Simulation summary

- AlNbO₄ (space group Pnc2), (010) slab, 9.2 Å thick layer: DFT-PBEsol mean distance to the nearest neighbour 1.840 Å, distance between the film's outermost nuclei 8.916 Å, shortest distance between two atoms 1.783 Å